Computed values

| Compound | Space group | Case | Theory | Result |
|---|---|---|---|---|
| Ru4Os2Cu3 | P-3m1 | - | DFT-PBE | bulk modulus 243 GPa |
| monoclinic AcLaH2Cl4 | Pm | - | DFT-HSE06 | formation energy -2.02 eV/atom |
| KNb(CN)3 | P-3m1 | - | DFT-r2SCAN | largest atomic moment 0.48 μB; magnetisation 0.00 T; lead of parallel spins over the best other order -63 meV per magnetic atom |
| Mn2VO3(PO4) | Cm | - | r²SCAN+U | density 3.81 g/cm³; energy above competing phases -12 meV/atom |
| cubic NiLiNa2H6 | Fm-3m | - | DFT-r2SCAN | net magnetic moment 0.09 μB/atom |
| orthorhombic KH2SCl | Pmma | - | DFT-HSE06 | calculated least direct gap 5.70 eV |
| monoclinic Au2KSbP2 | C2/c | temperature: 300 | Boltzmann equation in PET-MAD, on a structure that the potential relaxed and DFT didn't | share of the lattice thermal conductivity that is tunnelling between modes at 300 K by the Boltzmann equation in a learned potential 11 %; share of the heat-carrying phonons' scattering that is by four-phonon collisions at 300 K by the Boltzmann equation in a learned potential 20 %; free path beyond which half of the heat is carried at 300 K by the Boltzmann equation in a learned potential 7.4 nm |
| monoclinic FeK2SbSe4 | C2/m | - | r²SCAN+rVV10 | density 3.68 g/cm³; energy above competing phases 86 meV/atom; cohesive energy 3.32 eV/atom |